DFT results

TaSbAs (space group C2/m) by r2SCAN meta-GGA => shear modulus G 82 GPa, tensile modulus 199 GPa
MnNi₂ (space group Immm) by r2SCAN meta-GGA => shear modulus G 82 GPa, tensile modulus 211 GPa